crystal  space group  method  remark  highest phonon wavenumber at q = 0 (without LO–TO splitting) [cm⁻¹]
AsFI₂  #8  r²SCAN+D3(BJ)  without LO-TO splitting  567